Calculated properties

## Sr3Cd2Pb2 (Immm)
r2SCAN results
−ΔE_rxn for N2 uptake: 2.34 eV per molecule
relative mass taken up as N2 in the first step: 0.6 %